{"formula": "trigonal InSiO3", "sg": "P-31m", "case": "hydrogen interstitial", "xc": "DD-RSH-CAM", "(+/-) transition level above the valence band [eV]": 4.23, "(+/-) transition level below the conduction band [eV]": 1.55}
{"formula": "SixIr1−xC (x = 0.933)", "sg": "F-43m", "case": "statistically disordered mixed crystal", "xc": "r2SCAN", "cell volume per atom [Å³/atom]": 10.5}
{"formula": "(0001)-oriented hexagonal Y5Sn3 surface", "sg": "P6_3/mcm", "case": "outermost layer half a layer of Y, subsurface Y3Sn3", "xc": "r2SCAN", "directionally averaged tensile surface stress [N/m]": 0.5}
{"formula": "monoclinic NaZnPO4", "sg": "P2_1/c", "case": "manganese substituting for zinc", "xc": "r2SCAN with HSE06 band edges", "ZPL of the conduction-band-to-defect transition (initial charge state +1) [eV]": 4.18, "dFC (electron capture, initial charge state +1) [eV]": 1.54, "average phonon energy ⟨ħω⟩ for electron trapping at a defect of charge +1 [meV]": 84, "classical barrier for nonradiative electron capture in the +1 charge state [eV]": 1.13, "free-to-bound emission peak (radiative electron capture, initial q = +1) [eV]": 2.64, "emission linewidth at 300 K for electron capture by the +1 charge state [eV]": 0.88}
{"formula": "(0 1 1)-oriented orthorhombic Ba6Mg7F26 surface", "sg": "Immm", "case": "outermost layer F, subsurface Mg, from the bulk band edges", "xc": "r2SCAN", "IP [eV]": 8.34}
{"formula": "CrVO4-type InPO4", "sg": "Cmcm", "case": "neutral In vacancy, In-rich", "xc": "r2SCAN", "defect formation energy (no ionic relaxation) [eV]": 10.99, "total magnetic moment change ΔM [μ_B]": 2.9}
{"formula": "(1 0 0)-oriented orthorhombic La3CuO2S3 surface", "sg": "Pnma", "case": "outermost layer S, subsurface LaO", "xc": "r2SCAN", "surface energy [J/m^2]": 0.91}
{"formula": "alpha-Li5AlO4", "case": "holmium substituting for lithium, crystallographic site 8c, frac. coords. [0.17, 0.62, 0.61]", "xc": "HSE06", "remark": "further charges may be stable; 4f levels left out", "(2+/+) double donor level above the valence band [eV]": 5.05, "(2+/+) double donor level below the conduction band [eV]": 1.58, "(+/0) donor level above the valence band [eV]": 5.64, "donor ionization energy (+/0) [eV]": 0.99}
{"formula": "tetragonal CuGa3As2Te2", "sg": "P-4m2", "case": "gallium antisite on the copper site, in the growth environment that most promotes this defect", "xc": "r2SCAN+rVV10 with HSE06 band edges", "remark": "further charges may be stable", "defect formation energy at mid-gap [eV]": 1.23}
{"formula": "tetragonal Ba8RhPd5", "sg": "I-4", "case": "pair of Pd_Rh and Rh_Pd antisite defects, charge: 0", "xc": "r2SCAN", "total energy change on exchanging the positions of two nearby atoms [eV]": -0.03}
{"formula": "cubic La2Zr2O7", "sg": "Fd-3m", "case": "lanthanum interstitial", "xc": "r2SCAN with HSE06 band edges", "remark": "further charges may be stable", "(3+/+) transition level above the valence band [eV]": 4.32, "(3+/+) transition level below the conduction band [eV]": 1.29}
{"formula": "Co3Ni", "sg": "Pm-3m", "case": "(110) surface, ending in half a plane of Co over CoNi", "xc": "r2SCAN", "surface energy [J/m^2]": 2.76}
{"formula": "cubic SrY2O4", "sg": "Fd-3m", "case": "small hole polaron", "xc": "r2SCAN", "self-trapping energy EST [eV]": 0.41, "level energy relative to the VBM (E − E_VBM) [eV]": 1.39, "energy cost of the lattice distortion [eV]": 0.98}
{"formula": "tetragonal La2BiN", "sg": "P4/nmm", "case": "neutral missing lanthanum atom, 2a position, fractional coordinates 0.75, 0.25, 0, lanthanum-rich environment", "xc": "r2SCAN+rVV10", "defect formation energy (no ionic relaxation) [eV]": 6.80}
{"formula": "Rb6Cl5", "sg": "C2/m", "case": "Rb migration by the interstitial mechanism, charge: 1, path: the easiest", "xc": "r2SCAN+rVV10 on a learned potential's paths", "barrier height for migration [eV]": 0.18}
{"formula": "LuNixCo1−xO3 (x = 0.5)", "sg": "Pnma", "case": "statistically disordered mixed crystal", "xc": "r2SCAN+U", "⟨dNN(Ni–O)⟩ [Å]": 1.96, "⟨dNN(Co–O)⟩ [Å]": 1.94}
{"formula": "(1 0 0)-oriented body-centered tetragonal Pa surface", "case": "outermost layer half a layer of Pa, subsurface Pa", "xc": "r2SCAN", "work function φ [eV]": 3.34}
{"formula": "wurtzite ZnO", "case": "complex of copper substituting for zinc and silicon substituting for zinc", "xc": "PBE0", "binding energy (> 0 is attractive) for Cu_Zn^0 + Si_Zn^2+ ⇌ (Cu_Zn-Si_Zn)^2+ [eV]": 0.22}
{"formula": "C17H15CdNO6", "sg": "C2/c", "case": "neutral C vacancy, site 8f at 0.12 0.21 0.29, C-rich", "xc": "r2SCAN+rVV10", "total magnetic moment change ΔM [μ_B]": 0.0}
{"formula": "delafossite CuAlO2", "sg": "R-3m", "case": "Cu on Al's site, in the growth that favours it most", "xc": "r2SCAN with HSE06 band edges", "remark": "further charges may be stable", "ΔEf(q = -1) with the Fermi energy at the VBM [eV]": 1.94, "ΔEf(q = -2) with the Fermi energy at the VBM [eV]": 5.03}
{"formula": "tetragonal NaLi2CuBr4", "sg": "I-42m", "case": "lithium interstitial, in equilibrium with the competing phases the host would decompose into", "xc": "r2SCAN+rVV10 with HSE06 band edges", "remark": "further charges may be stable", "ΔEf(q = +1) with the Fermi energy at the VBM [eV]": 0.11}
{"formula": "Zn2TeSe", "sg": "P3m1", "case": "Se on Zn's site, site 1b at 1/3 2/3 0.47", "xc": "HSE06", "(2+/+) double donor level above the valence band [eV]": 0.04, "(2+/+) double donor level below the conduction band [eV]": 1.46, "(+/0) donor level above the valence band [eV]": 0.29, "donor ionization energy (+/0) [eV]": 1.21, "(0/2-) transition level above the valence band [eV]": 1.08, "(0/2-) transition level below the conduction band [eV]": 0.42}
{"formula": "MgFeSn2O6", "sg": "P1", "case": "(1-11) surface, ending in O over 2 O, from the bulk band edges", "xc": "r2SCAN+U", "electron affinity [eV]": 4.79}
{"formula": "(1 1 0)-oriented orthorhombic NaNb3O8 surface", "sg": "Ibam", "case": "outermost layer 2 O, subsurface O and Na2Nb2, from the bulk band edges", "xc": "HSE06", "IP [eV]": 7.37}
{"formula": "monoclinic ZrO2", "case": "complex of magnesium substituting for zirconium and strontium substituting for zirconium", "xc": "HSE06", "remark": "the host may rearrange around Mg_Zr–Sr_Zr(0); the host may rearrange around Mg_Zr–Sr_Zr(-2)", "(0/2-) transition level above the valence band [eV]": 1.13, "(0/2-) transition level below the conduction band [eV]": 4.08}
{"formula": "(0 1 1)-oriented MnP-type FeP surface", "case": "outermost layer P, subsurface Fe", "xc": "r2SCAN", "outward shift δz of outer P atoms with respect to mid-slab [Å]": 0.03}
{"formula": "(0 0 1)-oriented monoclinic BaPdSn surface", "sg": "P2_1/c", "case": "outermost layer Pd, subsurface BaSn", "xc": "r2SCAN", "outward shift δz of outer Pd atoms with respect to mid-slab [Å]": -0.15}
{"formula": "(1 3 0)-oriented monoclinic BaZrSiO5 surface", "sg": "C2/c", "case": "outermost layer 2 O, subsurface O", "xc": "r2SCAN", "energy of filled surface states above the top of the valence band [eV]": 1.10, "directionally averaged tensile surface stress [N/m]": 1.4}
{"formula": "(0 1 0)-oriented orthorhombic HfTi2Mn surface", "sg": "Immm", "case": "outermost layer HfTi2Mn, subsurface HfTi2Mn", "xc": "r2SCAN", "work function φ [eV]": 4.41}
{"formula": "(0 1 0)-oriented monoclinic LaP5 surface", "sg": "P2_1/m", "case": "outermost layer 2 P, subsurface P", "xc": "r2SCAN", "surface energy [J/m^2]": 0.93}
{"formula": "(0001)-oriented rhombohedral Ti5Ga2C3 surface", "sg": "R-3m", "case": "outermost layer Ga, subsurface Ti and C", "xc": "r2SCAN", "work function φ [eV]": 4.51}
{"formula": "(0 1 0)-oriented monoclinic BaHf2O5 surface", "sg": "C2/m", "case": "outermost layer BaHf2O5, subsurface BaHf2O5, from the bulk band edges", "xc": "HSE06", "IP [eV]": 5.80}